{"compound": "AuAl2", "space_group": "Fm-3m", "system": "Os diffusion via vacancies, at an Al lattice site with a paired Al vacancy, rich limits bounded by the pure elements or by spontaneously forming vacancies, no competing compounds included", "method": "PBEsol on r2SCAN geometries", "remark": "the same calculation in r2SCAN missed its lab check; diffusion in real samples may be far faster", "activation energy for diffusion including vacancy formation in the gold-rich limit [eV]": 2.05, "activation energy for diffusion including vacancy formation in the aluminum-rich limit [eV]": 2.73}
{"compound": "IrO2", "space_group": "P4_2/mnm", "system": "Ta diffusion via vacancies, at an Ir lattice site with a paired Ir vacancy, rich limits bounded by the pure elements or by spontaneously forming vacancies, no competing compounds included", "method": "r2SCAN", "remark": "this method missed its lab check; a lower path may be missing; diffusion in real samples may be far faster", "activation energy for diffusion including vacancy formation in the iridium-rich limit [eV]": 8.38, "activation energy for diffusion including vacancy formation in the oxygen-rich limit [eV]": 5.52}